Calculated properties

r2SCAN+rVV10 run on Ca2Pd3O8 (calcium palladium oxide) (C2/m) finished: volume = 13 Å³ per atom
DFT (r2SCAN) run on Ru2Tl2O7 pyrochlore finished: volume = 12 Å³ per atom